Simulation summary

Mg<sub>14</sub>NiBi in P-6m2 was studied in DFT-r2SCAN, where its width of the hyperbolic region equals 0.00 eV and its average interband contribution to Im(ε) in the 800–2500 nm range equals 69.

Within DFT-r2SCAN, NbAuZn in I4mm is found to have a ħω_p (intraband, unscreened) of 5.30 eV, a lowest principal unscreened plasma frequency of 4.34 eV, a lowest-energy plasmon of 14.04 eV, a localized surface plasmon resonance quality factor −ε<sub>1</sub>/ε<sub>2</sub> at 633 nm of 0.04, an α<sub>s</sub> (opaque sample) of 40 % and a luminous transmittance of a 10 nm thick film of 26 %.

Mg<sub>2</sub>InSn<sub>2</sub> in P4/mbm was studied in DFT-r2SCAN, where its PDOS(E<sub>F</sub>) of indium 5s orbitals per eV per atom of In equals 0.085, its PDOS(E<sub>F</sub>) of indium 5p orbitals per eV per atom of In equals 0.20, its PDOS(E<sub>F</sub>) of tin 5s orbitals per eV per atom of Sn equals 0.054 and its PDOS(E<sub>F</sub>) of tin 5p orbitals per eV per atom of Sn equals 0.41.

Mg<sub>14</sub>FeSb in P-6m2 was studied in DFT-r2SCAN, where its nearest-neighbour bond length d(Mg–Fe) equals 3.04 angstrom, its shortest Mg–Mg distance equals 3.06 angstrom and its nearest-neighbour bond length d(Mg–Sb) equals 3.14 angstrom.

Within r²SCAN+rVV10, InGeTe3 in P21/m is found to have an E<sub>f</sub> of -0.16 eV per atom.

Within DFT-r2SCAN, Mg<sub>3</sub>Au<sub>4</sub>Ge in R-3m is found to have an interband ε<sub>2</sub> at 0.5 eV of 87, an interband ε<sub>2</sub> at 0.75 eV of 69, an interband ε<sub>2</sub> at 1 eV of 41, an interband ε<sub>2</sub> at 1.25 eV of 39, an interband ε<sub>2</sub> at 1.5 eV of 45 and an interband ε<sub>2</sub> at 2 eV of 29.

C14H16CoN6O4S2 in P-1 was studied in r²SCAN+rVV10, where its nearest-neighbour bond length d(O–H) equals 0.98 angstrom, its nearest-neighbour bond length d(N–H) equals 1.01 angstrom, its nearest-neighbour bond length d(C–H) equals 1.08 angstrom, its nearest-neighbour bond length d(C–N) equals 1.17 angstrom, its nearest-neighbour bond length d(C–O) equals 1.24 angstrom and its shortest C–C distance equals 1.39 angstrom.

Within DFT-r2SCAN, LaZn<sub>2</sub>Al<sub>2</sub> in I4/mmm is found to have a ħω_p (intraband, unscreened) of 5.06 eV, a lowest principal unscreened plasma frequency of 4.87 eV, a lowest-energy plasmon of 13.07 eV, an α<sub>s</sub> (opaque sample) of 40 %, a luminous transmittance of a 10 nm thick film of 18 % and a width of the hyperbolic region of 0.00 eV.